A neutral phosphorus monovacancy (site 1 of 2) in ordered InP0.6As0.4 [Cm, monoclinic] (supercell size: 30 atoms) was studied in r²SCAN (remark: doubtful: the moment doesn't fit the electron count, so bands are partly filled on this k-mesh), where its net spin moment of the cell equals 0.885 μB and its largest spin moment on one atom equals 0.100 μB. N substituting for O (site 3 of 3) in BaSrTi2O6 [Amm2] (8.33% N) was studied in GGA-PBEsol, where its net spin moment of the cell equals 1 μB and its largest spin moment on one atom equals 0.438 μB. Within GGA-PBE, a substitutional copper impurity at the cobalt site in C15 TaCo2 [Fd-3m, cubic] (site fraction 1/16) (remark: doubtful) is found to have a net spin moment of the cell of 2.915 μB. A substitutional zinc impurity at the chromium site in chromic fluoride [R-3c, rhombohedral] (12.5% Zn substitution) was studied in optB88-vdW, where its net spin moment of the cell equals 20 μB and its largest spin moment on one atom equals 2.709 μB. Within r²SCAN, a neutral P vacancy in In3PSb2 [Cm] (30-atom cell) (remark: doubtful) is found to have a net spin moment of the cell of 0.250 μB and a largest spin moment on one atom of 0.032 μB. A substitutional bismuth impurity at the sulfur site in wurtzite cadmium monosulfide (site fraction 1/18) was studied in r2SCAN+rVV10, where its net spin moment of the cell equals 1 μB and its largest spin moment on one atom equals 0.208 μB. Within r²SCAN, P substituting for Si (site 6 of 7) in Ge5Si7 [P3m1] (1 in 21) (remark: doubtful) is found to have a net spin moment of the cell of 0.321 μB and a largest spin moment on one atom of 0.009 μB. Y substituting for Hf in HfSiC2 [R3m] (under +2.25% of biaxial strain in the (0001) plane (on the ordered crystal's own axes), 1 in 7) was studied in DFT-LDA (remark: doubtful), where its net spin moment of the cell equals 0.996 μB. A neutral Pb vacancy (site 1 of 3) in Pb3GeSi3C5 [P3m1] (36-atom cell) was studied in HSE (remark: doubtful), where its net spin moment of the cell equals 0.500 μB and its largest spin moment on one atom equals 0.098 μB. A neutral Zn vacancy (site 1 of 3) in Zn3TeO6 [R3] (40-atom cell) was studied in GGA-PBEsol, where its net spin moment of the cell equals 2 μB and its largest spin moment on one atom equals 0.169 μB. A substitutional arsenic impurity at the oxygen site (site 3 of 8) in silicon(IV) oxide [P1, triclinic] (site fraction 1/16) was studied in GGA-PBEsol, where its net spin moment of the cell equals 1 μB and its largest spin moment on one atom equals 0.333 μB. A neutral titanium monovacancy (site 2 of 2) in Pb3ZrTi2O9 [P4mm, tetragonal] (supercell size: 30 atoms) was studied in r2SCAN+rVV10 (remark: doubtful: the moment doesn't fit the electron count, so bands are partly filled on this k-mesh), where its net spin moment of the cell equals 1.16 μB and its largest spin moment on one atom equals 0.684 μB. A neutral magnesium monovacancy in magnesium chromite [I41/amd, tetragonal] (supercell size: 28 atoms) was studied in GGA-PBEsol, where its net spin moment of the cell equals 0.002 μB and its largest spin moment on one atom equals 2.590 μB. Within GGA-PBE, a substitutional tellurium impurity at the chlorine site in a sheet of plumbous chloride (12.5% Te substitution) is found to have a net spin moment of the cell of 1 μB and a largest spin moment on one atom of 0.409 μB. A neutral lithium monovacancy in Li2VAlO4 [Pmmn, orthorhombic] (supercell size: 32 atoms) was studied in GGA-PBEsol, where its net spin moment of the cell equals 7 μB and its largest spin moment on one atom equals 1.242 μB. Within DFT-LDA, a neutral barium monovacancy (site 1 of 2) in Ba3ZrTi2O9 [Amm2, orthorhombic] (supercell size: 30 atoms) (remark: doubtful: the moment doesn't fit the electron count, so bands are partly filled on this k-mesh) is found to have a net spin moment of the cell of 1.427 μB and a largest spin moment on one atom of 0.195 μB.